Simulation summary

The reaction H(surface) + 1/2 Br2(g) → Br(surface) + 1/2 H2(g) on Ge(100)-(2×1), with one H on each dimer atom, after replacing 1.6 H per nm² by Br (1.28 nm² cell) was studied in rev-vdW-DF2//r2SCAN+rVV10 (remark: r2SCAN+rVV10 missed its lab check on metals), where its average reaction energy from zero to this coverage equals -1.36 eV. Within r2SCAN, substitutional Ti replacing Hf at the monoclinic HfO₂ (011) twin boundary (Hf-site substitutional, d = 2.2 Å from the boundary plane, q = 0, 1 solute per 1.13 nm² of boundary area) (remark: not checked against measurements) is found to have an energy of the segregated solute minus that of the solute on a substitutional site in bulk HfO₂ of 0.11 eV. A Hf atom (bonded to 5 O at 1.98 to 2.48 Å; 1.9 Å from the defect's centre; 0.8 Å into the amorphous SiO2 from the SiO2/Hf0.5Zr0.5O2 interface nearest the channel's lower face) at an O vacancy (charge 0; 0.1 Å into the amorphous SiO2 from the SiO2/Hf0.5Zr0.5O2 interface nearest the channel's lower face) in a stack of Si(001)/SiO₂/Hf₀.₅Zr₀.₅O₂ stack was studied in HSE06 ΔSCF (remark: atoms' shifts narrowly missed their lab check; one small model of the interface; a final state kept from drawing electrons into an empty level; the frozen core made Hf's shifts 21% too large in test molecules; includes this model's interface dipole), where its Hf 4f binding energy shift relative to the average inside the defect-free amorphous Hf₀.₅Zr₀.₅O₂ equals -0.65 eV. Within LAK ΔSCF on r2SCAN geometries, an O atom (of a hydroxyl; neighbours Ga at 1.91 Å (which has 5 O), Ga at 1.95 Å (3 O); H at 1.007 Å; 1.01 Å from the defect) at interstitial H (charge -1; as a hydroxyl; nearest metals Ga at 2.4 Å, Ga at 2.5 Å, Ga at 2.6 Å, Ga at 2.6 Å and Ga at 2.9 Å) in amorphous Ga-Zn oxide (Ga:Zn = 5:1) (remark: a learned potential made the glass; metals trap two of the electrons; includes a lasting rearrangement of the glass; without the cell's charged background, about 0.2 eV higher per unit of positive charge) is found to have an O 1s core-level shift (CLS) from the mean O binding energy in the pristine film of 1.05 eV. the oxidative addition reaction Ru(dmbd)(CO)₂ + SiH₂Cl₂ → Ru(SiH₂Cl)(dmbd)Cl(CO)₂ in the gas phase (dmbd: 2,3-dimethylbutadiene) was studied in r2SCAN-D4//ωB97X-D3(BJ) (remark: the same calculation in ωB97M-V missed its lab check on transition metals' reaction enthalpies), where its molar reaction enthalpy Δ_rH at T = 298 K equals -63.5 kJ mol⁻¹. An O vacancy holding one H (charge 0; as H on metal; the missing O was bonded to 2 In and 2 Zn; nearest metals Zn at 1.8 Å, In at 2.1 Å, Zn at 2.5 Å, In at 2.5 Å and Zn at 3.7 Å) in amorphous In-Ga-Zn-O (In:Ga:Zn = 3:1:1) was studied in r2SCAN (remark: not checked against measurements; a learned potential made the glass; it may ionize in a larger cell; this form is never the stable one in HSE06), where its rms width of the whole ESR spectrum from In, Ga and H hyperfine coupling equals 146.5 mT, its rms EPR linewidth ΔB_rms (whole pattern, In, Ga and H hyperfine structure, top-contributing nucleus left out) equals 26.5 mT and its participation ratio (PR) of the spin density as a fraction of a roughly 170-atom cell equals 0.025. The Cl–Sc complex (ClO–ScZr) in monoclinic ZrO₂ (P2₁/c) (charge +1, spin 1/2, on the O site with 3 Zr at a mean 2.09 Å, about C1 symmetry, nucleus: Zr with 7 O at 2.04 to 2.27 Å, 2.18 Å from the atom with the most spin) was studied in HSE06 (remark: this charge is never the stable one; the isotropic part lacks core polarization), where its b(⁹¹Zr) (axial hf coupling, A∥ = a + 2b) equals 0.56 MHz. Within PBEsol on r2SCAN geometries, a Be-for-N substitution (BeN) in TiN (Fm3̄m) (remark: not checked against measurements) is found to have a solution energy of Be relative to bulk Be and N₂ of 5.13 eV. The band of the Ge-Si stretch of SiH3 bonded to Ge (mixed with the motion of the slab's own bonds; one mode per cell) at the reacting site after the step SiH3CH3(g) → SiH3* + CH3* (at the two atoms of one dimer (bare Si and bare Ge)) on otherwise H-covered Si(001)-2×1 (2.4 nm² cell) was studied in rev-vdW-DF2 (remark: not checked against measurements; the product may have lower forms; less sure, as it couples to atoms that were held), where its IR intensity per cell with the field normal to the surface equals 0.0 km/mol. the dissociation of adsorbed Mo(C₆H₆)₂ to adsorbed Mo(C₆H₆) and C₆H₆ on the Mo(321) surface with NH preadsorbed at a coverage of 10.8 nm⁻² (cell cross-section 1.67 nm^2) was studied in optB88-vdW//rev-vdW-DF2 (remark: the same calculation in rev-vdW-DF2 missed its lab check on clean surfaces' barriers; an adsorbed state may be short-lived; it may split as it lands; a lower path may have been missed), where its forward activation barrier from the adsorbed reactant equals 1.07 eV. A Ga atom (bonded to 5 O; 3.74 Å from the defect) at an O vacancy with one H 3.2 Å away (charge -1; as H on metal; the missing O was bonded to 3 In and 1 Ga; the metals nearest to the vacant site are Ga at 1.7 Å, In at 1.8 Å, In at 2.5 Å, Ga at 3.6 Å and Ga at 3.7 Å) in a-In-Ga-O (cation ratio In:Ga = 1:1) was studied in LAK on r2SCAN geometries (remark: such values missed their lab check; a learned potential made the glass; metals trap two of the electrons, and in HSE06 such forms are almost never as stable as charge +1), where its C_Q(⁷¹Ga) equals 12.7 MHz. Within HSE06 (partly with r2SCAN force constants) + T-matrix and Boltzmann transport, a Mg interstitial defect (Mgᵢ) in B4 ZnO (charge state +2, free-carrier scattering neglected, defect concentration 1 × 10²⁰ cm⁻³, T = 300 K, RTA) (remark: the same calculation in r2SCAN missed its lab check on dopants that give free carriers; the defect's scattering is probably a little low; rough, as an atom is too loosely held to be harmonic) is found to have a 50% accumulation frequency of the lattice thermal conductivity of 1.9 THz and a cutoff phonon mean free path for 50% accumulation of κ_lat of 130 nm. One N2 molecule in amorphous SiOₓ with x = 1.5 (modelled as Si44O66) (at one cell's bottleneck, in a ring of 7 Si and 7 O atoms, centred 2.27 Å from the nearest atom of the undisturbed glass, closest contact N to O 2.54 Å) was studied in PBE0-D3(BJ) on r2SCAN+rVV10 geometries (remark: not checked against measurements; the glass is a bond-switching model; the top is approximate, as no saddle converged), where its activation energy for permeation, from the gas phase to the top of the easiest path through the glass equals 1.03 eV. A Zn atom (bonded to 4 O; 3.71 Å from the defect) at an O vacancy holding one H (charge -1; as H on metal; the missing O was bonded to 3 Ga; nearest metals Ga at 1.2 Å, Ga at 1.8 Å, Ga at 2.8 Å, Ga at 2.9 Å and Zn at 3.5 Å) in a-Ga-Zn-O (cation ratio Ga:Zn = 2:1) was studied in LAK on r2SCAN geometries (remark: such values missed their lab check; a learned potential made the glass; metals trap two of the electrons; the sign means little, as η is near 1), where its ⁶⁷Zn NQCC (C_Q) equals 27.6 MHz. Within rev-vdW-DF2//r2SCAN+rVV10, the etch step (*N)2SiF2 + HCl(g) → (*N)SiClF2 + *NH (HCl breaking the Si-N back bond; once the site has reacted with 1 HF; the site also has a dative bond to *NH2) on (0001) surface of β-Si₃N₄ with 6.0 NH₂ nm⁻² and 6.0 NH nm⁻² (1.50 nm^2 surface supercell) (remark: not checked against measurements) is found to have an energy of reaction, separated reactants to product of 0.20 eV. hydrolysis of the Ge–Si bond in the SiGe cluster model Ge(SiH₃)(OH)₂-SiH₃ by H2O in aqueous solution (+4 explicit H2O, pure H2O, associative) was studied in LC-ωPBE-D3(BJ)/SMD//B3LYP-D4 (remark: this method missed its lab check; in ωB97M-V/SMD it lies below a neighboring minimum, so is no barrier from that side), where its Gibbs free energy of the first transition state (Ge-O bond formation and 2 H transfers) relative to the separated reactants at 25 °C equals 88.0 kJ mol⁻¹. cyclopentadiene adsorbed on Rh(100) was studied in optB88-vdW//rev-vdW-DF2 (remark: the same calculation in rev-vdW-DF2 missed its lab check), where its E_ad (negative = bound) equals -2.53 eV and its formation energy ΔE_f with respect to gaseous CH₄ and H₂ equals 3.45 eV. interstitial H near the a-La₂O₃/a-HfO₂ interface (amorphous La₂O₃ layer, 0.1 Å away from interface 1, bonded to 1 oxygen when the charge is +1, and to 1 hafnium and 2 lanthanum when it is -1) was studied in r2SCAN (remark: one site in one model; a metastable level in HSE06; the H stays a proton, with its electrons on the stack's own atoms; the same calculation in HSE06 missed its lab check), where its thermodynamic transition level ε(+1/0) relative to the valence band maximum of amorphous La₂O₃ equals 3.49 eV and its thermodynamic transition level ε(0/-1) relative to the valence band maximum of amorphous La₂O₃ equals 1.37 eV. The N–vacancy complex (NC–VC) in 4H-SiC (hk configuration on the C sublattice, M = 0 μB (q = +1) and 1 μB (q = 0), metastable geometry in the +1 charge state) was studied in r2SCAN (remark: such energies were too low in their lab check), where its E_em for electron capture at q = +1 (vertical, if radiative) equals 0.79 eV, its vertical excitation energy from the defect level to the CBM, initial charge state 0 equals 1.87 eV, its vertical emission energy for radiative capture of a hole by the defect in charge state 0 equals 0.74 eV and its E_abs for hole photoemission to the valence band from q = +1 (vertical) equals 1.82 eV. A Tc-for-Si substitution (TcSi) in α-quartz SiO₂ (P3₂21) (charge 0, spin 1/2, about C2 symmetry, nucleus: O with 2 Si at 1.62 Å, 3.5 Å from the atom with the most spin, mean of 2 alike) was studied in r2SCAN on HSE06 geometries (remark: the ground state is unsure), where its electric quadrupole interaction constant eQV_zz/h of O-17 equals -5.15 MHz and its N↑ − N↓ in the atom's Voronoi cell equals 0.000 electrons. Within DD-r2SCAN, the B–Hf complex (BAl–HfAl) in 2H-AlN (energetically preferred configuration in each charge state) (remark: not checked against measurements) is found to have a lowest principal elastic dipole moment at charge 0 (positive sign: defect expands the lattice) of -7.5 eV, an intermediate principal elastic dipole component, charge 0 (sign convention: positive = expansive) of -0.7 eV and a highest principal component of the elastic dipole tensor, P_max (charge state 0, positive for expansion of the host) of 3.6 eV. A Ni interstitial defect (Niᵢ) in α-Al₂O₃ (charge -1, spin 1/2, about C1 symmetry, nucleus: O with 4 Al at 1.81 to 2.01 Å and 1 Ni at 2.22 Å, 2.22 Å from the atom with the most spin) was studied in r2SCAN on HSE06 geometries (remark: this charge is never the stable one), where its electric quadrupole interaction constant eQV_zz/h of O-17 equals 1.24 MHz and its N↑ − N↓ in the atom's Voronoi cell equals 0.087 electrons. Cleavage fracture on (001) planes in RuO₂ (P4₂/mnm) (structure type: rutile, bulk interlayer distance at the cut: 1.55 Å, termination: Ru + O on each side) was studied in RPBE on rescaled r2SCAN geometries (remark: not checked against measurements), where its relaxed W_sep (1×1 cell, total for the two surfaces) equals 2.63 J m⁻². An O atom (bonded to 2 In and 2 Ga; 2.66 Å from the defect) at an O vacancy holding one H (charge +1; as H on metal; the missing O was bonded to 2 In and 1 Ga; nearest metals Ga at 1.9 Å, In at 2.3 Å, In at 2.6 Å, In at 3.2 Å and In at 3.4 Å) in amorphous In-Ga oxide (In:Ga = 2:1) was studied in r2SCAN (remark: such values missed their lab check; a learned potential made the glass; the sign means little, as η is near 1), where its ¹⁷O quadrupolar coupling constant C_Q equals 2.32 MHz and its asymmetry parameter of the nuclear quadrupole interaction equals 0.94.